{"compound": "hexagonal RhCo2Sb3", "space_group": "P6_3/mmc, #194", "method": "PBEsol", "D_calc [g/cm^3]": 9.51, "total DOS at the Fermi energy [per eV per atom]": 0.55}
{"compound": "monoclinic MoV2O8", "space_group": "C2/m, #12", "method": "r²SCAN", "D_calc [g/cm^3]": 3.94, "energy relative to competing phases [meV per atom]": 72, "cohesive energy [eV atom⁻¹]": 5.68}
{"compound": "monoclinic Ga2Ge", "space_group": "P2/c, #13", "method": "r²SCAN", "D_calc [g/cm^3]": 5.70, "energy relative to competing phases [meV per atom]": 29, "cohesive energy [eV atom⁻¹]": 3.16, "total DOS at the Fermi energy [per eV per atom]": 0.12}
{"compound": "Ti6CrFe5N2", "space_group": "R-3m", "method": "r²SCAN", "D_calc [g/cm^3]": 6.18, "energy relative to competing phases [meV per atom]": 52, "cohesive energy [eV atom⁻¹]": 5.28, "total DOS at the Fermi energy [per eV per atom]": 0.38}
{"compound": "orthorhombic AlInCuTe4", "space_group": "P222_1, #17", "method": "r²SCAN+rVV10", "D_calc [g/cm^3]": 5.40, "energy relative to competing phases [meV per atom]": 24, "cohesive energy [eV atom⁻¹]": 3.29}
{"compound": "tetragonal GeNbO4", "space_group": "I4_1md, #109", "method": "r²SCAN", "D_calc [g/cm^3]": 5.98, "energy relative to competing phases [meV per atom]": 110, "cohesive energy [eV atom⁻¹]": 5.87}
{"compound": "BaAu2SiS4", "space_group": "P422", "method": "r²SCAN", "D_calc [g/cm^3]": 5.85, "cohesive energy [eV atom⁻¹]": 4.15}
{"compound": "Cu4MgSc4Ti2S12", "space_group": "R-3m", "method": "r²SCAN", "D_calc [g/cm^3]": 3.70, "energy relative to competing phases [meV per atom]": 92, "cohesive energy [eV atom⁻¹]": 4.87, "total DOS at the Fermi energy [per eV per atom]": 0.28}
{"compound": "triclinic CuAgSF6", "space_group": "P1, #1", "method": "r²SCAN+rVV10", "D_calc [g/cm^3]": 4.31, "energy relative to competing phases [meV per atom]": 36, "cohesive energy [eV atom⁻¹]": 3.36, "total DOS at the Fermi energy [per eV per atom]": 0.08}
{"compound": "monoclinic BiCu5Y2", "space_group": "P2_1/m, #11", "method": "r²SCAN", "D_calc [g/cm^3]": 7.85, "energy relative to competing phases [meV per atom]": 74, "cohesive energy [eV atom⁻¹]": 4.10, "total DOS at the Fermi energy [per eV per atom]": 0.37}
{"compound": "trigonal SnPdGe", "space_group": "P3m1, #156", "method": "r²SCAN", "D_calc [g/cm^3]": 7.79, "energy relative to competing phases [meV per atom]": 25, "cohesive energy [eV atom⁻¹]": 4.06, "total DOS at the Fermi energy [per eV per atom]": 0.34}
{"compound": "ScTiCN", "space_group": "P4/mmm", "method": "r²SCAN", "D_calc [g/cm^3]": 4.59, "cohesive energy [eV atom⁻¹]": 6.76, "total DOS at the Fermi energy [per eV per atom]": 0.069}
{"compound": "monoclinic PdNbS3", "space_group": "Pm, #6", "method": "r²SCAN+rVV10", "D_calc [g/cm^3]": 5.14, "energy relative to competing phases [meV per atom]": 28, "cohesive energy [eV atom⁻¹]": 4.99, "total DOS at the Fermi energy [per eV per atom]": 0.12}
{"compound": "rhombohedral ScKO2", "space_group": "R-3m, #166", "method": "r²SCAN", "D_calc [g/cm^3]": 3.53, "cohesive energy [eV atom⁻¹]": 5.66, "measured": "density = 3.46 g/cm³ (α-NaFeO2 type, powder)"}
{"compound": "triclinic PbNaCs4NS3", "space_group": "P-1, #2", "method": "r²SCAN", "D_calc [g/cm^3]": 4.02, "energy relative to competing phases [meV per atom]": 73, "cohesive energy [eV atom⁻¹]": 2.99, "total DOS at the Fermi energy [per eV per atom]": 0.12}
{"compound": "cubic TeO3", "space_group": "Fd-3m, #227", "method": "r²SCAN", "D_calc [g/cm^3]": 4.66, "energy relative to competing phases [meV per atom]": 27, "cohesive energy [eV atom⁻¹]": 3.61, "measured": "TeO3 (α): density = 5.08 g/cm³"}
{"compound": "orthorhombic Zr3HfC2", "space_group": "Imm2, #44", "method": "r²SCAN", "D_calc [g/cm^3]": 7.66, "energy relative to competing phases [meV per atom]": 6, "cohesive energy [eV atom⁻¹]": 7.19, "total DOS at the Fermi energy [per eV per atom]": 0.30}
{"compound": "monoclinic Ge3SiTe5", "space_group": "Cm, #8", "method": "r²SCAN+rVV10", "D_calc [g/cm^3]": 5.38, "energy relative to competing phases [meV per atom]": 103, "cohesive energy [eV atom⁻¹]": 3.25, "total DOS at the Fermi energy [per eV per atom]": 0.05}
{"compound": "orthorhombic AlMn2Ge2", "space_group": "Cmmm, #65", "method": "r²SCAN", "D_calc [g/cm^3]": 5.54, "energy relative to competing phases [meV per atom]": 57, "total DOS at the Fermi energy [per eV per atom]": 0.35}
{"compound": "orthorhombic AgTlK4S4", "space_group": "I222, #23", "method": "r²SCAN", "D_calc [g/cm^3]": 3.38, "energy relative to competing phases [meV per atom]": 24, "cohesive energy [eV atom⁻¹]": 2.98}
{"compound": "orthorhombic Bi2ZnZr", "space_group": "Pnma, #62", "method": "r²SCAN+rVV10", "D_calc [g/cm^3]": 9.93, "energy relative to competing phases [meV per atom]": 86, "cohesive energy [eV atom⁻¹]": 3.41, "total DOS at the Fermi energy [per eV per atom]": 0.36}
{"compound": "orthorhombic Mo2N", "space_group": "Pmmn, #59", "method": "r²SCAN", "D_calc [g/cm^3]": 9.53, "cohesive energy [eV atom⁻¹]": 5.71, "total DOS at the Fermi energy [per eV per atom]": 0.332, "measured": "Mo2N (cubic, Fm-3m): density = 9.46 g/cm³ (298 K)"}
{"compound": "orthorhombic CoAgCaF6", "space_group": "Pca2_1, #29", "method": "r²SCAN+U", "D_calc [g/cm^3]": 4.59, "energy relative to competing phases [meV per atom]": 17}
{"compound": "orthorhombic Fe5MnB3", "space_group": "Amm2, #38", "method": "r²SCAN", "D_calc [g/cm^3]": 7.17, "energy relative to competing phases [meV per atom]": 92, "cohesive energy [eV atom⁻¹]": 5.19, "total DOS at the Fermi energy [per eV per atom]": 0.52}
{"compound": "hexagonal Sn5AuGe", "space_group": "P6_3/mmc, #194", "method": "r²SCAN", "D_calc [g/cm^3]": 7.20, "energy relative to competing phases [meV per atom]": 298, "cohesive energy [eV atom⁻¹]": 3.11, "total DOS at the Fermi energy [per eV per atom]": 0.58}
{"compound": "monoclinic Nb5Si2", "space_group": "C2/c, #15", "method": "r²SCAN", "D_calc [g/cm^3]": 7.20, "energy relative to competing phases [meV per atom]": 180, "cohesive energy [eV atom⁻¹]": 6.31, "total DOS at the Fermi energy [per eV per atom]": 0.54}
{"compound": "monoclinic TiSrBaF6", "space_group": "C2/m, #12", "method": "r²SCAN+U", "D_calc [g/cm^3]": 4.34, "energy relative to competing phases [meV per atom]": 59}
{"compound": "orthorhombic Bi4Pd3Rh2", "space_group": "Amm2, #38", "method": "r²SCAN+rVV10", "D_calc [g/cm^3]": 12.25, "energy relative to competing phases [meV per atom]": 27, "cohesive energy [eV atom⁻¹]": 4.13, "total DOS at the Fermi energy [per eV per atom]": 0.54}
{"compound": "rhombohedral Cr4Na3KTe8", "space_group": "R-3m, #166", "method": "r²SCAN+rVV10", "D_calc [g/cm^3]": 5.27, "energy relative to competing phases [meV per atom]": 47, "cohesive energy [eV atom⁻¹]": 3.18}
{"compound": "monoclinic Ta2In2O5", "space_group": "P2_1/c, #14", "system": "no spin", "method": "r²SCAN", "D_calc [g/cm^3]": 7.49, "cohesive energy [eV atom⁻¹]": 6.17, "total DOS at the Fermi energy [per eV per atom]": 0.199}
{"compound": "YAl3N4", "space_group": "Cmc21", "method": "r²SCAN", "D_calc [g/cm^3]": 4.08, "energy relative to competing phases [meV per atom]": 54, "cohesive energy [eV atom⁻¹]": 5.92}
{"compound": "cubic OsTiSrKO6", "space_group": "F-43m, #216", "method": "r²SCAN+U", "D_calc [g/cm^3]": 6.40, "energy relative to competing phases [meV per atom]": 10, "total DOS at the Fermi energy [per eV per atom]": 0.09}